{"formula": "vapor-phase ligand metathesis of NbF5 with SiCl(CH3)3 giving NbClF4 and SiF(CH3)3", "xc": "PBE0-D3(BJ)//ωB97X-D3(BJ)", "remark": "not checked against measurements", "ΔH‡(298 K) relative to separated reactants on the singlet surface [kJ mol⁻¹]": 46.2}
{"formula": "a 4-atom Ni cluster on monolayer MoTe2", "case": "unreacted with the surface", "xc": "rev-vdW-DF2", "remark": "the same calculation in r2SCAN+rVV10 missed its lab check; an atom lies within the surface; rests on an intact structure that is metastable against reacting with the surface; the flat form isn't level", "heaped or upright minus flat-lying energy difference [eV]": 1.28}
{"formula": "Ru(Me-amd)2(CO)2 adsorbed on Ru/Si-terminated CsCl-type RuSi(110)", "case": "Me-amd: N,N'-dimethylacetamidinate", "xc": "r²SCAN+rVV10//rev-vdW-DF2", "remark": "the same calculation in rev-vdW-DF2 missed its lab check on binding energies", "harmonic free energy of adsorption at 10 Pa and 200 °C [eV]": 0.29}
{"formula": "V-substituted 2H-MoSe2 (P63/mmc, 4.17% of Mo replaced, N_V = 6.7×10²⁰ cm⁻³)", "case": "neutral dopants periodically arranged in the layered bulk, cell fixed to the undoped r2SCAN+rVV10 one, spin-orbit interaction omitted", "xc": "TASK on r²SCAN+rVV10 geometries", "remark": "the same calculation in HSE06 missed its lab check", "computed band gap change of the undoped host at the same hole concentration in a jellium background [eV]": 0.006}